| Crystal | Symmetry | Functional | Lattice constant a [Å] | Unit-cell edge length c [Å] |
|---|---|---|---|---|
| Ge3La2Rh4Si | P-4m2, No. 115 | r2SCAN meta-GGA | 4.269 | 10.08 |